Simulation summary

MgZnSi2P4 in I-4 was studied in DFT-HSE06, where its phonon thermal conductivity along a at room temperature from the BTE with HSE06 force constants equals 19.51 W/m-K, its BTE-calculated LTC along the b axis at room temperature using HSE06 equals 19.51 W/m-K, its lattice thermal cond. κ_latt ∥ c (T = 300 K, HSE06, Boltzmann eq.) equals 19.57 W/m-K, its phonon MFP at 50% of cumulative κL at room temperature from the HSE06 Boltzmann transport equation equals 328.7 nm, its direction-averaged LTC in the isotopically pure limit at room temperature (phonon BTE at the HSE06 level) equals 20.17 W/m-K and its four-phonon scattering fraction for heat-carrying phonons at room temperature (BTE, HSE06) equals 5.7 %.